Simulation summary

Q: What does r²SCAN give for GaRh2Se4 (Fd-3m)?
A: The band centre from the Fermi level (filled shells, Se 4p) is -4.18 eV.

Q: What does r²SCAN give for Y4GeTeS2 (P2/m)?
A: The band centre from the Fermi level (filled shells, Te 5s) is -12.70 eV, the electrons per atom (filled shells, Te 5p) is 4.5, the band centre from the Fermi level (filled shells, Te 5p) is -4.28 eV, the electrons per atom (filled shells, S 3p) is 4.7 and the band centre from the Fermi level (filled shells, S 3p) is -5.17 eV.

Task: estimate the r²SCAN result for EuCu6P2 (P4/mmm).
Answer: band centre from the Fermi level (filled shells, P 3p) -3.96 eV

Q: What does r2SCAN+rVV10 give for RbMnP2S7 (C2)?
A: The band centre from the Fermi level (filled shells, S 3p) is -3.25 eV.

Task: estimate the r²SCAN result for CaAg2TeS4 (Imma).
Answer: band centre from the Fermi level (filled shells, S 3p) -2.94 eV

Q: What does r2SCAN+rVV10 give for CrTeSe4 (P2/m)?
A: The band centre from the Fermi level (filled shells, Se 4p) is -2.73 eV.

Q: What does r²SCAN give for Ag2BiMnS4 (Pmn21)?
A: The band centre from the Fermi level (filled shells, Mn 3d) is -2.89 eV, the electrons per atom (filled shells, S 3p) is 4.8 and the band centre from the Fermi level (filled shells, S 3p) is -3.14 eV.

Q: What does r²SCAN give for TlNi2S2 (I4/mmm)?
A: The band centre from the Fermi level (filled shells, S 3p) is -4.51 eV.

Q: What does r2SCAN+rVV10 give for Ca2LaCBi (P4/mmm)?
A: The band centre from the Fermi level (filled shells, Bi 6s) is -11.07 eV, the electrons per atom (filled shells, Bi 6p) is 4.3 and the band centre from the Fermi level (filled shells, Bi 6p) is -2.63 eV.

Q: What does r²SCAN give for CaLaPd2P2 (P-3m1)?
A: The band centre from the Fermi level (filled shells, P 3p) is -2.99 eV.

Q: What does r²SCAN give for YMo2SiC (Cmcm)?
A: The band centre from the Fermi level (filled shells, C 2p) is -3.39 eV.

Q: What does r²SCAN give for Ba2MnNbS6 (R-3m)?
A: The band centre from the Fermi level (filled shells, S 3p) is -2.80 eV.